At the r2SCAN meta-GGA level, LiCo2Ru2P12 (lithium cobalt ruthenium phosphide) (C2/m) shows a formation energy per atom of -0.53 eV per atom.
At the DFT (PBEsol) level, Sc3Zr (P63/mmc) shows a formation energy per atom of 0.01 eV per atom.
According to r2SCAN meta-GGA, CaCrB4 (calcium chromium boride) (Cmmm) has a formation energy per atom of -0.44 eV per atom.
According to r2SCAN+rVV10, Yb2Ca2Sb2Te (P2_12_12_1) has a formation energy per atom of -1.40 eV per atom.